r2SCAN+rVV10 with HSE06 band edges gives F-43m HoAuSn(110) on I-42d CuGaSe2(110) (remark: 4f levels left out) a valence band lineup (HoAuSn measured from CuGaSe2) of 0.982 eV and a conduction band lineup (HoAuSn measured from CuGaSe2) of -0.342 eV.

r2SCAN meta-GGA predicts that Eu on Cd2SeTe(001) has an interfacial energy γ of -5.31 J/m².